Simulation summary

Formula, Symmetry, Case, Method, Remark, Change in the rigid work of separation per H atom (from the pure crystal's) [eV], "Peak traction (in rigid separation, estimated at r2SCAN's peak opening) [GPa]", "Relative change in the peak traction (from the pure crystal's, estimated at r2SCAN's peak opening) [%]"
Cu, Fm-3m, "cleavage through a sheet of interstitial H in the (111) plane, 36.17 H per nm² or 2 per primitive cell of the plane, neutral cell, cut between atomic planes 2.06 Å apart", r2SCAN+rVV10 on r2SCAN geometries, not checked against measurements; the guests by themselves already part the crystal, -0.57, 2.13, -91.1